DFT results

formula & space group & system & method & remark & result \\
\hline
half-Heusler TiRhSb & F$\bar{4}$3m, #216 & electrons as charge carriers & HSE06+SOC & - & Seebeck coefficient at 900 K (doping 1e+18 per cm³) -826 μV/K; Seebeck coefficient at 900 K (doping 1e+19 per cm³) -657 μV/K; Seebeck coefficient at 900 K (doping 1e+20 per cm³) -459 μV/K; Seebeck coefficient at 900 K (doping 1e+21 per cm³) -265 μV/K \\
naldrettite (Pd$_{2}$Sb) & - & p-type carriers & r2SCAN+SOC & The undoped crystal's own electrons and holes change the coefficient by 10 μV/K or more up to 10²¹ per cm³ at 300 K, up to 10²¹ at 600 K and up to 10²¹ at 900 K, and the second set's often at heavier doping and lower temperature too. Those values, of which some even have their sign reversed, hang on the overlap, and on giving electrons and holes the same relaxation time. HSE06 gives these bands no gap & Seebeck coefficient at 900 K (doping 1e+18 per cm³) 8 μV/K; Seebeck coefficient at 900 K (doping 1e+19 per cm³) 8 μV/K; Seebeck coefficient at 900 K (doping 1e+20 per cm³) 8 μV/K \\
ZnS & P3m1, #156 & electrons as charge carriers & HSE06+SOC & - & Seebeck coefficient at 900 K (doping 1e+18 per cm³) -433 μV/K; Seebeck coefficient at 900 K (doping 1e+19 per cm³) -241 μV/K; Seebeck coefficient at 900 K (doping 1e+20 per cm³) -86 μV/K \\
BaSc$_{2}$Si$_{3}$O$_{10}$ & P2$_{1}$/m, #11 & electrons as charge carriers & HSE06+SOC & The electrons are so heavy that they may hop rather than move in bands, which the calculation assumes & Seebeck coefficient at 900 K (doping 1e+18 per cm³) -864 μV/K; Seebeck coefficient at 900 K (doping 1e+19 per cm³) -665 μV/K; Seebeck coefficient at 900 K (doping 1e+20 per cm³) -467 μV/K; Seebeck coefficient at 900 K (doping 1e+21 per cm³) -268 μV/K \\
TlBe$_{2}$F$_{5}$ & C2/c, #15 & electrons as charge carriers & r2SCAN+SOC & - & Seebeck coefficient at 900 K (doping 1e+21 per cm³) -72 μV/K \\
BaNbO3 & P63/mmc & electrons & r2SCAN+SOC & The undoped crystal's own electrons and holes change the coefficient by 10 μV/K or more up to 10¹⁹ per cm³ at 300 K, up to 10²⁰ at 600 K and up to 10²¹ at 900 K, and the second set's often at heavier doping and lower temperature too. Those values, of which some even have their sign reversed, hang on the gap, and on giving electrons and holes the same relaxation time. r2SCAN usually makes a gap too narrow. HSE06 gives these bands a gap of 0.84 eV & Seebeck coefficient at 900 K (doping 1e+18 per cm³) 32 μV/K; Seebeck coefficient at 900 K (doping 1e+19 per cm³) 27 μV/K; Seebeck coefficient at 900 K (doping 1e+20 per cm³) -30 μV/K \\
K$_{2}$AgVS$_{4}$ & Fddd, #70 & electrons as charge carriers & HSE06+SOC & - & Seebeck coefficient at 900 K (doping 1e+18 per cm³) -812 μV/K; Seebeck coefficient at 900 K (doping 1e+19 per cm³) -614 μV/K; Seebeck coefficient at 900 K (doping 1e+20 per cm³) -416 μV/K; Seebeck coefficient at 900 K (doping 1e+21 per cm³) -217 μV/K \\
Pd$_{2}$In$_{2}$O$_{7}$ pyrochlore & - & p-type carriers & HSE06+SOC & - & Seebeck coefficient at 900 K (doping 1e+18 per cm³) 859 μV/K; Seebeck coefficient at 900 K (doping 1e+19 per cm³) 661 μV/K; Seebeck coefficient at 900 K (doping 1e+20 per cm³) 463 μV/K; Seebeck coefficient at 900 K (doping 1e+21 per cm³) 269 μV/K \\
Sb3O4F & P21/c & holes & HSE06+SOC & - & Seebeck coefficient at 900 K (doping 1e+18 per cm³) 694 μV/K; Seebeck coefficient at 900 K (doping 1e+19 per cm³) 496 μV/K; Seebeck coefficient at 900 K (doping 1e+20 per cm³) 301 μV/K; Seebeck coefficient at 900 K (doping 1e+21 per cm³) 131 μV/K \\
CaAlH5 & P21/c & electrons & HSE06+SOC & - & Seebeck coefficient at 900 K (doping 1e+21 per cm³) -63 μV/K \\
Cu$_{2}$AuSbS$_{4}$ & I$\bar{4}$2m, #121 & p-type carriers & HSE06+SOC & - & Seebeck coefficient at 900 K (doping 1e+18 per cm³) -71 μV/K; Seebeck coefficient at 900 K (doping 1e+19 per cm³) 177 μV/K; Seebeck coefficient at 900 K (doping 1e+20 per cm³) 310 μV/K; Seebeck coefficient at 900 K (doping 1e+21 per cm³) 150 μV/K \\
Sb2Se2S & R-3m & holes & HSE06+SOC & - & Seebeck coefficient at 900 K (doping 1e+21 per cm³) 115 μV/K \\